Calculated properties

With DD-PBE0 on HSE06 geometries, we obtain for the F_O-H_i complex in quartz (silicon dioxide) [P3_221] (charge -1, spin 1/2, about C1 symmetry, nucleus: O with 2 Si at 1.59 to 1.68 Å, 3.62 Å from the atom with the most spin) (remark: this charge is never the stable one) an isotropic ¹⁷O HFCC of -13.4 MHz, a uniaxial hyperfine constant b of the oxygen-17 nucleus (A∥ = a + 2b) of -2.79 MHz, an e²qQ/h for ¹⁷O of -5.61 MHz and an atomic spin population (Voronoi partitioning) of 0.022 electrons.